Calculated properties

Compound	System	Functional	Remark	Result
InGaZnO4 (amorphous, quench rate = 3 K/ps)	O atom (neighbours Ga at 1.88 Å (which has 4 O), Ga at 1.92 Å (3 O), Zn at 1.98 Å (4 O), Zn at 2.19 Å (4 O); 2.12 Å from the defect) at an O vacancy (charge 0; the missing O was bonded to 1 In, 1 Ga and 1 Zn; nearest metals Ga at 1.5 Å, Zn at 1.8 Å, In at 1.8 Å, In at 3.4 Å and Zn at 3.4 Å)	HSE06 ΔSCF on r2SCAN geometries	not checked against measurements; a learned potential made the glass	O 1s binding energy relative to the average for oxygen in the defect-free film 0.31 eV
a-InGaZnO (In:Ga:Zn = 3:1:2)	O atom (neighbours Ga at 1.85 Å (which has 5 O), Zn at 1.97 Å (4 O), Zn at 2.02 Å (4 O), In at 2.25 Å (4 O); 2.87 Å from the defect) at an O vacancy (charge 0; the missing O was bonded to 2 In and 1 Ga; nearest metals In at 1.5 Å, In at 1.6 Å, Ga at 2.9 Å, Ga at 3.1 Å and In at 3.4 Å)	r2SCAN ΔSCF	not checked against measurements; a learned potential made the glass; it may ionize in a larger cell; includes a lasting rearrangement of the glass	O 1s binding energy relative to the average for oxygen in the defect-free film -0.13 eV
amorphous SiO2 film on amorphous InGaZnO4	O atom (bonded to 2 Ga at 1.84 Å and 1 In at 2.34 Å; 1.7 Å from the defect's centre; 3.9 Å into the amorphous InGaZnO4 from the interface) at a Ga vacancy with added H (charge -2; 2.9 Å into the amorphous InGaZnO4 from the interface) in a stack	HSE06 ΔSCF	atoms' shifts narrowly missed their lab check; one small model of the interface; includes a wider rearrangement of the stack	O 1s chemical shift relative to the same atom in the absence of the defect -1.26 eV
amorphous Ga2O3	O atom (of a hydroxyl; neighbours Ga at 1.78 Å (which has 4 O); H at 0.978 Å; 0.98 Å from the defect) at interstitial H (charge -1; as a hydroxyl; nearest metals Ga at 2.4 Å, Ga at 2.7 Å, Ga at 2.8 Å, Ga at 2.9 Å and Ga at 3.1 Å)	r2SCAN ΔSCF	a learned potential made the glass; metals trap two of the electrons, and in HSE06 such forms are almost never as stable as charge +1; without the cell's charged background, about 0.2 eV higher per unit of positive charge	O 1s binding energy relative to the average for oxygen in the defect-free film -0.17 eV